{"formula": "SrRuTeO6", "sg": "P312", "case": "at 5 GPa", "xc": "MACE-MPA-0 (machine-learned potential)", "volume [Å³/atom]": 14.0}
{"formula": "SnInCu2Ba", "sg": "I-4m2, #119", "xc": "r²SCAN", "density of states within about 0.2 eV of the Fermi level [states/eV per atom]": 0.504, "Drude plasma energy (mean over directions) [eV]": 5.101, "Drude plasma energy (in the basal plane) [eV]": 5.676, "Drude plasma energy (along c) [eV]": 3.693, "resistivity times mean free path, ρλ (mean over directions) [10⁻¹⁶ Ω m²]": 13.48, "resistivity times mean free path, ρλ (in the basal plane) [10⁻¹⁶ Ω m²]": 10.92}